First-principles data

[r2SCAN+rVV10 on r2SCAN geometries] Si(100)-(2×1) with Br-saturated dimers (1 Br on each dimer Si), one impact of a neutral 25 eV Ar atom, incident along the normal, aimed at a point 0.1 Å from the middle of the widest gap between the top atoms, on a line that passes 1.90 Å from Si 1.2 Å below the top and 0.15 Å from Si 2.5 Å below the top, slab at 0 K, at the moment of the greatest force on the projectile (remark: not checked against measurements; one trajectory, not a mean): E_pot relative to the resting slab plus the isolated projectile = 13.57 eV